Computed values

Y2Pt (Pnma), (001) surface, 13.1 Å film / PET-OMat-S (machine-learned potential) / γ<sub>surf</sub>: 0.79 J m-2
Sn<sub>5</sub>Se<sub>4</sub> (P2<sub>1</sub>/c, monoclinic), neutral Se vacancy defect (VSe) (site 1 of 2), supercell size: 36 atoms / rVV10 / theoretical energy separation between the highest filled and lowest empty states: 0.000 eV